Calculated properties

crystal & symmetry & case & functional & remark & result \\
\hline
Na3Nd2YTe6 & C2/m & - & r2SCAN+rVV10 & - & volume 32.3 Å³ per atom \\
triclinic MoSeS₃Cl & #2 & - & r2SCAN+rVV10 & - & electron mass (at 8° from a) 0.58 m_e; electron mass (at 18° from b) 1.8 m_e; electron mass (at 9° from the normal to the ab plane) 5.7 m_e \\
tetragonal NbNi₆Ga & #123 & - & r2SCAN & metallic, and in good metals electrons carry most of the heat & electronic thermal conductivity by Wiedemann Franz at 300 K (PBEsol) 40 W/(m K); bulk over shear modulus 2.11; longitudinal sound speed 6.18 km/s; transverse sound speed 3.33 km/s; mean sound speed 3.71 km/s; Debye temperature 490 K; minimum lattice thermal conductivity 1.4 W/(m K) \\
Sr2FeSnO6 & P4/mmm & 119Sn Mössbauer spectrum & r2SCAN & - & isomer shift against CaSnO3 or SnO2 (Sn) 0.05 mm/s; quadrupole splitting (Sn) 0.25 mm/s; field gradient Vzz (Sn) -3.00 ×10²¹ V/m²; field gradient's asymmetry (Sn) 0.00 \\
ScZr2Bi & Cmcm & - & r2SCAN & - & wavelength (dip in reflectance) 610 nm; reflectance (dip in reflectance) 45 % \\
monoclinic K₂Sr₂NpO₆ & #12 & - & HSE06 & - & theoretical band gap 4.33 eV \\
RbCuCl2 & R-3m & - & r2SCAN+rVV10 & elastically unstable & elastic constant (C11) 11.1 GPa; elastic constant (C12) 9.6 GPa; elastic constant (C13) 12.9 GPa; elastic constant (C33) 25.0 GPa; elastic constant (C44) -0.7 GPa; elastic constant (C14) 0.7 GPa \\
MgIr6Ga5 & Cmmm & - & r2SCAN & - & elastic constant (C44) 104 GPa; elastic constant (C55) 104 GPa; elastic constant (C66) 101 GPa \\
tetragonal Ni₂VGa & #139 & - & r2SCAN & - & reflectance (450 nm) 57 %; reflectance (550 nm) 52 %; reflectance (633 nm) 49 %; reflectance (650 nm) 49 % \\
monoclinic CsCuHfTe₂Se & #11 & - & r2SCAN+rVV10 & - & electrons per atom (filled shells, Cs 5p) 6.0; band centre from the valence band top (filled shells, Cs 5p) -9.64 eV; electrons per atom (filled shells, Cu 3d) 9.8; band centre from the valence band top (filled shells, Cu 3d) -2.77 eV; electrons per atom (filled shells, Hf 5d) 2.8; electrons per atom (filled shells, Te 5s) 1.8 \\
triclinic C₂₀H₁₅ClN₂O & #2 & - & r2SCAN+rVV10 & - & electron density of states mass 5.8 m_e; effective density of conduction states at 300 K 3.5e+20 per cm³; distance to the next conduction band 0.16 eV; hole mass 2.2 m_e; hole density of states mass 2.8 m_e; effective density of valence states at 300 K 1.2e+20 per cm³ \\
hexagonal Y₄C₂BiS & #187 & - & r2SCAN & - & nearest neighbours (Y–C) 2.49 Å; nearest neighbours (Y–S) 2.84 Å; nearest neighbours (Y–Bi) 3.34 Å \\
monoclinic Ca₄BiSbI₂ & #10 & - & r2SCAN+rVV10 & - & electron mass (at 14° from c) 0.40 m_e; electron mass (along b) 0.41 m_e; electron mass (at 14° from the normal to the bc plane) 0.45 m_e \\
monoclinic Cs₄SnO₄ & #14 & - & r2SCAN+rVV10 & - & formation energy -1.70 eV per atom \\
monoclinic NaZnInF₄ & #11 & - & r2SCAN & - & quadrupole coupling size (Zn) 16.2 MHz; highest NQR line (Zn) 4.49 MHz; field gradient Vzz (In) -31.0 ×10²¹ V/m²; field gradient's asymmetry (In) 0.21; quadrupole coupling size (In) 579 MHz; highest NQR line (In) 96.1 MHz \\
triclinic AgCrF₆ & #2 & - & r2SCAN+U shifted to the HSE06 gap & - & refractive index at long wavelengths 1.92; electronic permittivity 3.69; refractive index at 589 nm 2.12; birefringence at long wavelengths 0.201; birefringence at 589 nm 0.283; onset of direct absorption at 1 per μm 2.57 eV \\
HfTi2Ni2Pd2As4 & Pm & - & r2SCAN & - & resistivity times mean free path along worst axis 186 ×10⁻¹⁶ Ω m² \\
monoclinic Ca₆P₂N & #14 & - & r2SCAN+rVV10 & - & site moments (P) 0.03 μB \\
rhombohedral Ca₂Mg(BO₃)₂ & #166 & - & r2SCAN & - & mean electron effective mass 0.63 electron masses \\
orthorhombic CrZn₅ & #65 & - & r2SCAN & - & elastic constant (C11) 129 GPa; elastic constant (C12) 76.3 GPa; elastic constant (C13) 71.7 GPa; elastic constant (C22) 135 GPa; elastic constant (C23) 67.8 GPa; elastic constant (C33) 146 GPa \\
tetragonal RbEu₂Br₅ & #140 & - & r2SCAN+rVV10 & - & magnetisation 0.65 T \\
Ni(O2)2F2 & Pca21 & - & r2SCAN+rVV10 & - & field gradient Vzz (Ni) -5.03 ×10²¹ V/m²; field gradient's asymmetry (Ni) 0.23; quadrupole coupling size (Ni) 19.7 MHz; highest NQR line (Ni) 9.95 MHz \\
monoclinic SnGeOF₂ & #12 & - & r2SCAN+rVV10 & - & mean Bader basin volume (Sn) 23.9 Å³; mean Bader basin volume (Ge) 19.1 Å³; mean Bader basin volume (O) 14.2 Å³; mean Bader basin volume (F) 14.0 Å³ \\
hexagonal Sc₁₀Ga₃Ge₃ & #189 & - & r2SCAN & - & electrons outside the atoms per formula unit 0.11 \\